Within r2SCAN+rVV10, the band of the antisymmetric deformation of CH3 bonded to O (2 modes per cell) at the reacting site after the step O-H* + SiMe3(OMe) → O-SiMe2(OMe)* + CH4 on amorphous SiO<sub>2</sub> with 4.1 OH/nm² (A<sub>cell</sub> = 1.5 nm²) (remark: such values missed their lab check in r2SCAN+rVV10; one small patch, and a learned potential made the glass; the product may have lower forms) is found to have a harmonic wavenumber of the band's lowest mode of 1482 cm-1 and a harmonic wavenumber of the band's highest mode of 1491 cm-1.